Calculated properties

According to PET-OMat-S (machine-learned potential), orthorhombic tridymite (SiO2) (C2221) (under uniaxial strain of +2% in the [010] direction, other dimensions fixed) has a strain-induced change in total energy of 1.528 meV atom⁻¹ and a stress along the uniaxial loading direction (positive for tension) of 1.544 GPa.
At the PET-OMat-S (machine-learned potential) level, WTiSi2 (Pmc21) (+3% biaxial (001) strain at constant perpendicular cell length) shows a strain-induced change in total energy of 32.90 meV atom⁻¹ and a mean in-plane stress (negative in compression) of 11.26 GPa.
According to LDA, Sr2ZrSnO6 (I4/m) (uniaxial [001] strain of +0.8%) has a strain-induced change in total energy of 0.788 meV atom⁻¹ and a stress along the uniaxial loading direction (positive for tension) of 2.340 GPa.
According to PET-MAD-S 1.6 (machine-learned potential), Mg2Zn2SSe3 (P3m1) (+1% biaxial (0001) strain at constant perpendicular cell length) has a strain-induced change in total energy of 1.896 meV atom⁻¹ and a mean in-plane stress (negative in compression) of 1.259 GPa.